Simulation summary

compound; space group; system; theory; remark; result; observed
InAlGa2O6; R3; -; MACE-MPA-0 (machine-learned potential); -; cell volume per atom 10.4 Å3/atom; -
CsI3 (001) surface; #62; film 5.0 angstroms in thickness; PBE; -; CBM depth below vacuum 3.92 eV; -
Na2Li2TeSe; R3m; (11-20) surface, 4.7 Å film; PBE; doubtful: it includes the strain energy of another functional's geometry; surface energy σ 0.25 J/m²; -
ZrTiO4 (100) surface; #51; film 7.8 angstroms in thickness; r2SCAN+D3(BJ); -; ionization energy 6.94 eV; -
ZrSnS4; Pc; neutral S-on-Sn antisite, 24-atom cell, from the pure elements; LDA; doubtful: it includes the strain energy of another functional's geometry; defect formation energy 1.84 eV; -
SnGe5; #156; -; r²SCAN; -; density of electronic states g(E) within roughly 0.4 eV on either side of the Fermi level 0.050 states/eV per atom; -
fluorite-type LaH2; -; -; r²SCAN; doubtful: it includes the strain energy of another functional's geometry; ΔEf -0.75 eV atom⁻¹; formation enthalpy = -201.3 kJ/mol, or -0.6954 eV/atom (cubic, 298 K)
beta-GaS; P63/mmc; sheet, 1 layer; PBE+D3(BJ); -; hole effective mass (harmonic mean over directions) 3.578 m0; -